Calculated properties

Task: estimate the ωB97M-V//ωB97X-D3(BJ) result for the gas-phase dissociative electron attachment e⁻ + InMe2(OH) → InMe2 + OH⁻ (remark: not checked against measurements).
Answer: thermodynamic threshold energy at 0 K 2.29 eV

Q: What does r²SCAN with semicore states give for an O atom (bonded to 3 In at 2.04 to 2.13 Å) in InGaZnO4 (amorphous, low density, 5.53 g/cm³) (defect-free, quenched sample 7) (remark: such values missed their lab check; a learned potential made the glass)?
A: The ¹⁷O quadrupolar coupling constant C_Q is 4.96 MHz.

Task: estimate the PBEsol on rescaled r²SCAN geometries result for an unsupported 0.45-nm-thick nanosheet with (110) faces, made of MoSi2 (moly disilicide) (space group I4/mmm) (2 atomic layers, 300 K, current along [1-1-1]) (remark: not checked against measurements).
Answer: ballistic conductance per width G/W at -0.2 eV relative to the Fermi level 6.32 G₀/nm, ballistic conductance per width G/W at -0.1 eV relative to the Fermi level 5.40 G₀/nm, ballistic conductance per width G/W at +0.1 eV relative to the Fermi level 3.94 G₀/nm and ballistic conductance per width G/W at +0.2 eV relative to the Fermi level 4.33 G₀/nm

Q: What does r²SCAN ΔSCF on r²SCAN+rVV10 geometries give for an F atom (bonded to Si; accepting an H bond from O; one of 2 alike) of intact adsorbed SiF2 on hydroxylated α-cristobalite SiO2(101) (single silanols, 4.9 OH/nm²) (coverage 0.61 per nm²) (remark: not checked against measurements; at best metastable, as a reacted form is lower)?
A: The F 1s binding energy shift relative to F bonded to Si in gas-phase SiF2 is -1.46 eV, the initial-state term of ΔEB(F 1s) relative to F attached to Si in SiF2 gas is -0.42 eV and the F 1s final-state shift (screening part only) vs. Si-bonded F in SiF2(g) is -1.04 eV.